SevenNet-l3i5+D3(BJ) (machine-learned potential) predicts that Ba2IrZnO6 (Fm-3m) (remark: not the ground state) has an incompressibility of 128 GPa.

PBEsol gives In$_{4}$SnTe$_{5}$ (No. 139) an incompressibility of 48 GPa.

PBEsol predicts that Y$_{2}$Nb$_{2}$C$_{3}$ (No. 12) has an incompressibility of 154 GPa.

PET-OMAD-S (machine-learned potential) gives ScRhCu$_{2}$ (No. 139) an incompressibility of 142 GPa.

MACE-MPA-0 (machine-learned potential) gives CaNiRuGe$_{2}$ (No. 119) an incompressibility of 90 GPa.

PBEsol predicts that La$_{5}$Ag$_{4}$Sn (No. 123) has an incompressibility of 58 GPa.

PET-MAD-S 1.6 (machine-learned potential) gives ScGaAl (No. 62) an incompressibility of 83 GPa.

PBEsol gives BaSr2Te3 (C2/c) an incompressibility of 34 GPa.

PET-OMAD-S (machine-learned potential) gives TaAu$_{4}$ (No. 139) an incompressibility of 171 GPa.

r²SCAN gives Sn$_{2}$SiGeO$_{8}$ (No. 119) an incompressibility of 214 GPa.

r²SCAN gives CsK$_{2}$I$_{3}$ (No. 139) an incompressibility of 11 GPa.

PET-OMat-S (machine-learned potential) predicts that Hf$_{5}$ZrFe$_{8}$In$_{2}$ (No. 12) has an incompressibility of 159 GPa.

MACE-MPA-0 (machine-learned potential) gives TiTaCu (No. 129) an incompressibility of 161 GPa.

PET-OMAD-S (machine-learned potential) gives Zr$_{2}$V$_{2}$MoIr (No. 63) an incompressibility of 171 GPa.

PET-OMat-S (machine-learned potential) gives Rh$_{4}$NiZn (No. 12) an incompressibility of 201 GPa.

PBEsol gives RuIrO$_{4}$ (No. 109) an incompressibility of 293 GPa.